DFT results

1. TiO₂ (P6₃/mmc): r²SCAN (remark: doubtful) hole effective mass (harmonic mean over directions) 1.478 m_e [measured: TiO2 (anatase, I41/amd): hole mass = 0.8 m_e (298 K)]
2. K₄IBrCl₂F₄ (Amm2): r²SCAN hole effective mass (harmonic mean over directions) 1.626 m_e, energy of mixing ΔE_mix (reference states: K₂BrClF₂ and K₂IClF₂, both in space group I4mm) -1.933 meV/atom
3. Cs₂KRbTe₄Se₂ (Cm): optPBE-vdW (remark: doubtful) hole effective mass (harmonic mean over directions) 1.519 m_e
4. In₃Ga₅Al₂P₆As₄ (C2): optB88-vdW hole effective mass (harmonic mean over directions) 0.167 m_e
5. MgZn₂F₆ (P3̄1m): vdW-DF3-opt2 hole effective mass (harmonic mean over directions) 2.158 m_e
6. Bi₂Te₃ (R3m), free-standing 2D crystal, 3-layer-thick film: r²SCAN+D4 hole effective mass (harmonic mean over directions) 4.474 m_e
7. ordered Hf₀.₇₅Ti₀.₂₅S₂ (R3̄m): LDA hole effective mass (harmonic mean over directions) 0.298 m_e
8. InAl₂P₂Sb (I4̄m2): LDA hole effective mass (harmonic mean over directions) 0.194 m_e
9. HgAlBSnO₆ (R3): HSEsol hole effective mass (harmonic mean over directions) 1.707 m_e
10. Ba₂HgAsSb (P2₁/m): r²SCAN hole effective mass (harmonic mean over directions) 0.137 m_e
11. ZrTeS₄ (P2/m), free-standing 2D crystal, 4-layer-thick film: r²SCAN+rVV10 hole effective mass (harmonic mean over directions) 0.178 m_e
12. rutile HfO₂: PBEsol hole effective mass (harmonic mean over directions) 1.942 m_e
13. Ti₂Si₃C₅ (Cm): optB88-vdW (remark: doubtful) hole effective mass (harmonic mean over directions) 1.879 m_e
14. AgSbS (Pnma): mBEEF hole effective mass (harmonic mean over directions) 0.246 m_e
15. YCuS2 (P3m1): MS1 hole effective mass (harmonic mean over directions) 0.597 m_e
16. Mg2MnI3Br3 (P1): r²SCAN+SOC (remark: doubtful) hole effective mass (harmonic mean over directions) 1.028 m_e
17. CuAsO₂ (P1̄): rVV10 (remark: doubtful) hole effective mass (harmonic mean over directions) 1.011 m_e
18. H2MgHgO2F2 (Pm): SCAN hole effective mass (harmonic mean over directions) 2.150 m_e
19. ordered Al₀.₅Ga₃.₅C₃ (Pm): PBEsol+D3(BJ) hole effective mass (harmonic mean over directions) 0.414 m_e
20. ordered CdTe₀.₅Se₀.₅ (Pmc2₁): HSE06 hole effective mass (harmonic mean over directions) 0.287 m_e
21. Sr3Pb2Nb4O15 (P3m1): r²SCAN hole effective mass (harmonic mean over directions) 1.648 m_e
22. SrCuO4 (P-1): PBEsol (remark: doubtful: it relaxed to a cell whose proportions differ from the given one's by over 8%) hole effective mass (harmonic mean over directions) 3.004 m_e
23. LaY₃HfZr₃O₁₄ (R3̄m): r²SCAN (remark: doubtful) hole effective mass (harmonic mean over directions) 0.825 m_e
24. GaAl₃As₃Sb (P3m1): MS-PBEl hole effective mass (harmonic mean over directions) 0.254 m_e
25. In2HfO5 (Cmcm): MVS hole effective mass (harmonic mean over directions) 1.505 m_e
26. InGeO₃ (P3̄1m): LDA hole effective mass (harmonic mean over directions) 0.816 m_e
27. Ga₂V₂O₇ (C2/m): r²SCAN hole effective mass (harmonic mean over directions) 1.320 m_e, largest local spin magnetic moment μ_spin 0.824 Bohr magnetons
28. Lu5Sc3C6 (P1): r²SCAN+SOC hole effective mass (harmonic mean over directions) 0.217 m_e
29. Ba3CaTe4 (Cmmm): PBEsol hole effective mass (harmonic mean over directions) 0.344 m_e
30. AgZnVO₄ (I4̄): r²SCAN (remark: doubtful) hole effective mass (harmonic mean over directions) 5.779 m_e
31. Ge2PtS2Te2 (C2/m): r²SCAN+D3(BJ) (remark: doubtful: the gap is so narrow that the bands may be inverted) hole effective mass (harmonic mean over directions) 0.459 m_e
32. BeZn₃SeS₃ (R3m): r²SCAN hole effective mass (harmonic mean over directions) 0.471 m_e, G_VRH 39.81 GPa, E_VRH 102.2 GPa, energy of mixing ΔE_mix (reference states: BeZn₃Se₄ and BeZn₃S₄, both in space group P4̄3m) 8.547 meV/atom, Voigt-Reuss-Hill Poisson ratio ν_VRH 0.284, vL (polycrystal) 5.623 km/s